Simulation summary

At the r²SCAN level, In2NbO5 [C2/c] shows a magnetization M of 0.00 μ_B/atom. At the r²SCANh level, Cs7(CN)Br6 [R3] shows a computed lowest direct bandgap of 5.97 eV, a ρ of 4.24 g/cm³ and an energy relative to competing phases of 21 meV per atom. According to r²SCAN+U, Gd2FeCrO6 [P21/c] has a bulk elastic modulus of 197 GPa. According to r²SCAN, Ba5Zr2P3 [Imma] has a volume per atom of 38.5 Å^3/atom. At the HSE level, Ba5Re3O11 [Immm] shows a maximum on-site magnetic moment of 1.33 μB and a net magnetization of 0.00 T. According to r²SCAN, Al2C [P2_1/m] has a magnetization M of 0.00 μ_B/atom. At the r²SCAN level, InWO [P-3] shows a formation enthalpy of -0.99 eV per atom. At the r²SCAN level, BaSr3Fe6O12Te2 [C2/m] shows a ρ of 4.09 g/cm³, an energy relative to competing phases of 22 meV per atom and a cohesive energy per atom of 5.13 eV per atom. At the r²SCAN+DMFT at 600 K with J = 0.85 eV and a fixed double counting level, VMn3C [Pm-3m] (j: 0.85, double counting: fixed, bands: r2scan, kelvin: 600) shows a relative DMFT spectral weight of the magnetic ions at the poorer gap edge (taken as 0 for no gap or a gap set by a wide band) of 0.00 %. According to G₀W₀@r²SCAN (with r²SCAN's spin-orbit coupling added), Sb2TeSe2 [R-3m] has a computed G0W0+SOC direct band gap of 0.14 eV and a computed direct QP gap minus fundamental QP gap (G_0W_0, SOC included) of 0.00 eV. At the r²SCAN level, Ag2HfO3 [P31m] shows a magnetization M of 0.00 μ_B/atom. According to r²SCAN, Li2ZnGe [F-43m] has a formation enthalpy of -0.36 eV per atom. According to r²SCAN+U, Cu2BeO3 [Cmc2_1] has a computed band gap E_g of 1.79 eV. At the diffusion Monte Carlo on cohesion (with LDA's fixed nodes, against r²SCAN+rVV10) level, B2As [Fddd] shows a change in cohesive energy on going from DFT to diffusion QMC of -0.23 eV per atom. According to r²SCAN, Zr3Os3BeSi2 [P-62m] has a volume per atom of 15.2 Å^3/atom. At the HSE06, on r²SCAN+rVV10's cells level, Zn3SeS2 [P3_1] shows a HSE06 band gap change under 1% in-plane tensile strain of -129 meV. According to r²SCAN, Co3WN5 [P3m1] has a volume per atom of 10.4 Å^3/atom. At the HSE level, GaO [Pnnm] shows a computed band gap E_g of 3.43 eV. At the r²SCAN level, Mg2PtTe [R-3m] shows a computed band gap E_g of 0.00 eV. According to r²SCAN, LiBe4N3 [R-3m] has a formation enthalpy of -1.11 eV per atom. At the r²SCAN level, CoPdGe2 [P2_1/m] shows a magnetization M of 0.00 μ_B/atom. According to r²SCAN, BaN2 [P42/mnm] has a magnetization M of 0.00 μ_B/atom. At the r²SCAN level, KBa3Ir2NbO12 [R3m] shows a volume per atom of 13.7 Å^3/atom. At the r²SCAN level, HfFe4Ge2 [P42/mnm] shows a volume per atom of 13.9 Å^3/atom.